Formula, System, Method, Remark, Thermodynamic charge transition level ε(+1/0) relative to the valence band maximum of monolayer WS2 [eV]
O vacancy near the interface of amorphous HfO2 on monolayer WS2, "3.0 Å from interface 2 in a-HfO2, coordinated by 4 Hf", HISS, one site in one model; one charge is only metastable; the same calculation in HSE06 missed its lab check, 2.56